{"formula": "LuCuO2", "sg": "R-3m", "case": "(11-20) surface, 3.4 Å film", "xc": "DFT (PBEsol)", "VBM depth below vacuum [eV]": 4.9}
{"formula": "Cd4Hg3Te7", "sg": "C2, No. 5", "case": "selenium substitutional on tellurium (site 5 of 7), site fraction 1/14", "xc": "M05-2X", "computed largest energy gap near the Fermi level [eV]": 2.862, "computed occupied-unoccupied gap [eV]": 2.862}
{"formula": "HfSnTe4", "sg": "Cmc21, No. 36", "case": "antimony substitutional on tellurium (site 4 of 4), site fraction 1/24", "xc": "r2SCAN+D3(BJ)", "lattice parameter a [angstrom]": 4.026, "unit-cell edge length b [angstrom]": 16.45, "lattice constant c [angstrom]": 11.44, "mean distance between the dopant and its 3 nearest neighbours [angstrom]": 2.914, "change in cell volume per atom [%]": -0.679}
{"formula": "Mg3Y3RhPd2(10-10) slab", "sg": "P-62m, No. 189", "case": "film 12.6 angstroms in thickness", "xc": "HSE06 hybrid DFT", "computed electronic band gap [eV]": 0.0}